Computed values

With r²SCAN, from the Fermi surface, we obtain for Co₉WTi₂ (space group R3m, No. 160) a mean plasma energy ħω_p of 2.73 eV.